Simulation summary

compound	space group	case	theory	remark	net magnetization [μB per atom]	lab value
AgMnF3	Pm-3m, No. 221	at the lattice parameters of AgZnF3	MGGAC	-	1.0	-
KV2S2O	P4/mmm, No. 123	+1.6% biaxial strain parallel to (001), zero out-of-plane strain	hybrid DFT (HSE06)	-	0.0	-
HfCrRuAl	F-43m, No. 216	-	r2SCAN-L	-	0.8	-
NaFeClBr3	P1, No. 1	-	DFT (r2SCAN)	-	0.0	-
Ba2FeCuO4	C2/m	at 4.5 GPa	DFT (PBEsol)	-	0.0	-
IrCo6Ni5	Cmmm, No. 65	-	N12	-	1.1	-
Mn3As	P6_322, No. 182	-	WC	not the ground state	1.5	-
K2MoOCl5	I4mm, No. 107	under uniaxial strain of -2% in the [100] direction	DFT (PBEsol)	-	0.1	-
Ru2Co3PtAl6	P4/mmm	-	HISS	-	0.3	-
Co3Al4	I4/mmm, No. 139	under biaxial strain of +0.75% in the (001) plane	rVV10	-	0.4	-
LaFeO3	Imma, No. 74	under biaxial strain of +1.6% in the (001) plane	DFT (r2SCAN)	-	1.0	unstrained LaFeO3 (orthorhombic perovskite, Pnma): saturation moment per atom = 0.0088 μB (single crystal, in a saturating field, weak ferromagnetic moment of canted antiferromagnet, bulk)
FeAl5	P-62m, No. 189	↑↓↑↓ spin stacking of (10-10) planes	DFT (r2SCAN)	-	0.0	-
CuNi5Mn2	I4/mmm, No. 139	-	rev-vdW-DF2+SOC	-	1.1	-
TiFe4Ir	F-43m, No. 216	[001] axis strained by +2.4%, remaining dimensions unchanged	rVV10	-	1.2	-
Co3Pd	P6_3/mmc, No. 194	↑↓↑↓ spin stacking of (0001) planes	PBEsol+SOC	-	0.0	-
TiFeCo4	F-43m	-	DFT (r2SCAN)	doubtful	1.4	-
PuPt3	P4/mmm, No. 123	-	DFT (r2SCAN)	not the ground state	0.0	-
RbAgRuCl6	P312, No. 149	at the lattice parameters of KAgRuCl6	HLE17	-	0.2	-
VPtSe2Te2	Cm	spins parallel	HSE06+D3(BJ)	-	0.2	-
KErO2	R-3m, No. 166	[0001] axis strained by +1.6%, remaining dimensions unchanged	DFT (r2SCAN)	-	0.8	-
Mn3Sn	Pm-3n	on the lattice of V3Sn	DFT (r2SCAN)	-	2.7	-
PbTi2HfO6	Fm-3m	at 8 GPa	DFT (PBEsol)	doubtful	0.1	-
TaAlCo3Ni	R3m	-	DFT (PBEsol)	-	0.3	-
BaCrS2	P4/nmm, No. 129	parallel spin configuration	AM05	-	1.0	-